First-principles data

Within WC, O3TeZn4 (I-42m) (remark: doubtful: it includes the strain energy of another functional's geometry) is found to have a formation enthalpy of -1.01 eV/atom. N3NbTa2 (P-6) was studied in PET-OMat-S (machine-learned potential), where its formation enthalpy equals -1.14 eV/atom. Co3Ti2Y (P4/mmm) was studied in MACE-MPA-0 (machine-learned potential), where its formation enthalpy equals -0.30 eV/atom. Within r²SCAN, BiCd4P2Rb (R-3m) is found to have a formation enthalpy of -0.23 eV/atom. Within HSE06, Pt2Ta5V (P-4m2) (spins ferromagnetic) (remark: doubtful: it includes the strain energy of another functional's geometry) is found to have a formation enthalpy of -0.54 eV/atom. Within rVV10, C4H10F4SnS2 (P21/c) is found to have a formation enthalpy of -0.76 eV/atom. C4Ta3V (Pm-3m) was studied in LDA (remark: doubtful: it includes the strain energy of another functional's geometry), where its formation enthalpy equals -0.59 eV/atom. GeMn6Zn (P-6m2) was studied in HSE06, where its formation enthalpy equals 0.03 eV/atom. Within MACE-MPA-0 (machine-learned potential), Fe4Ti3 (I4/mmm) is found to have a formation enthalpy of -0.15 eV/atom. Within SOGGA11, GeN2Ti3 (P6_3/mmc) is found to have a formation enthalpy of -1.42 eV/atom. AgS2V (R3m) was studied in PBEsol, where its formation enthalpy equals -0.59 eV/atom. Within PBEsol, ScInPbCl6 (P312) is found to have a formation enthalpy of -1.53 eV/atom. InGaSe2 (P3m1) was studied in r²SCAN+D3(BJ), where its formation enthalpy equals -0.64 eV/atom. Within r²SCAN+rVV10, Au2BaPb2 (P2_1/m) (remark: doubtful: it includes the strain energy of another functional's geometry) is found to have a formation enthalpy of -0.54 eV/atom. CaPdCuGa2 (I-4m2) was studied in r²SCAN, where its formation enthalpy equals -0.53 eV/atom. Within MACE-MPA-0 (machine-learned potential), Zr2MnRh (Immm) is found to have a formation enthalpy of -0.45 eV/atom. Cu2HgO3 (C2/m) was studied in optB88-vdW (remark: doubtful: it includes the strain energy of another functional's geometry), where its formation enthalpy equals -0.56 eV/atom. MnO6SrTe (P312) was studied in SCAN+rVV10, where its formation enthalpy equals -2.17 eV/atom. Within SOGGA, HfZrC2 (P-6m2) is found to have a formation enthalpy of -0.87 eV/atom. As2HfSn2Zr (Ima2) was studied in r²SCAN, where its formation enthalpy equals -0.56 eV/atom. KBe2BO3F2 (R32) (started as C2) was studied in PBEsol, where its formation enthalpy equals -2.88 eV/atom. GeHf2O8Zr (Cmmm) was studied in MACE-MPA-0 (machine-learned potential), where its formation enthalpy equals -3.12 eV/atom. Ge4Ni7Pd (P-3m1) was studied in optPBE-vdW (remark: doubtful: it includes the strain energy of another functional's geometry), where its formation enthalpy equals -0.23 eV/atom. LiNbSe3 (R-3) was studied in HSE06, where its formation enthalpy equals -0.93 eV/atom.